Calculated properties

When Ru₂Si (Pnma) (0.2 atomic percent excess ruthenium) is calculated with RPBE + transition-state theory with r²SCAN vibrations (remark: the same calculation in r2SCAN missed its lab check on diffusion in compounds; a lower path may exist), the Arrhenius activation energy at 300 °C of the net-transport (not tracer) diffusivity of Ru (along c) is 3.36 eV, the log10 of the net-transport (not tracer) diffusivity of Ru in cm²/s at 100 °C (along c) is -45.4, the log10 of the net-transport (not tracer) diffusivity of Ru in cm²/s at 300 °C (along c) is -29.5 and the log10 of the net-transport (not tracer) diffusivity of Ru in cm²/s at 400 °C (along c) is -25.1.